First-principles data

We ran r²SCAN on Al at the Σ13 (31-40)[0001] symmetric tilt grain boundary in hcp Ru (most stable site, one solute atom per 0.83 nm²) and found that its shortest Al-Ru distance from the solute is 2.41 Å, its Bader charge of the Al solute is 2.06 e and its Voronoi volume of the Al solute is 13.8 Å³.